## ordered AlAs₀.₅Sb₀.₅ [I-42d, No. 122]
r²SCAN results
heat of formation: -0.43 eV/atom

## Ca₃AuN [Pm-3m, No. 221], +2.4% uniaxial strain along [001], other dimensions held
r²SCAN results
remark: without LO-TO splitting
highest Γ-point phonon frequency: 336 cm^-1

## SrNbSbO₆ [Cm, No. 8]
optB86b-vdW results
remark: doubtful
reciprocal of the direction-averaged inverse hole effective mass: 3.692 mₑ

## ScIn2AlO6 [C2/m]
SG4 results
reciprocal of the direction-averaged inverse hole effective mass: 1.226 mₑ

## TaWNb₄ [Cmmm, No. 65]
HSE06 results
volume per atom: 17.5 Å^3/atom

## cadmium diarsenide (CdAs₂) [I4₁22, No. 98]
LDA results
volume per atom: 24.1 Å^3/atom

## La6AsP3Se2 [C2]
r²SCAN+SOC results
density of states within about 0.4 eV of the Fermi energy: 0.333 states/eV per atom

## NbTiSi [I4/mmm, No. 139]
PBEsol results
K0: 176 GPa